DFT results

| Compound | Space group | Case | Theory | Result | measured |
|---|---|---|---|---|---|
| orthorhombic InS | - | - | optB86b-vdW | density 5.18 g/cm³; energy above competing phases -19 meV/atom | density 5.2 g/cm³ (orthorhombic, 298 K) |
| SrRe2P2 | I4/mmm | - | r2SCAN, from the optical spectrum | plasma energy of the free electrons 4.78 eV | - |
| Tl2Au2ThTe4 | C2/m | - | r2SCAN+rVV10 | formation energy -0.63 eV/atom | - |
| rhombohedral InSeCl | R3m, no. 160 | - | HSE06+D3 | volume 25.6 Å³/atom | - |
| tetragonal BiSrO2Cl | I4mm, no. 107 | - | HSE06 hybrid DFT | volume 20.5 Å³/atom | - |
| cubic InAuCa | F-43m, no. 216 | wavelength: 633, thickness: 10 | PBE, for the best-conducting or the mean polarisation | energy of the lowest plasmon for the best-conducting or the mean polarisation 6.45 eV | - |
| Zn14I2O21 | P-3 | - | r2SCAN meta-GGA | density 6.32 g/cm³; cohesive energy 3.43 eV/atom; states at Fermi level 0.103 per eV per atom | - |
| kesterite CdCu2GeS4 | I-4, no. 82 | - | the Wannier-Mott model (on r2SCAN's masses and permittivity) | radius of the exciton by the Wannier-Mott model 44.4 Å; binding energy of the exciton by the Wannier-Mott model 0.019 eV | - |